At the r2SCAN level, the Sc₆NiZn₅(010) surface (No. 65) (6.9 Å thick) shows a calculated band gap of 0.00 eV.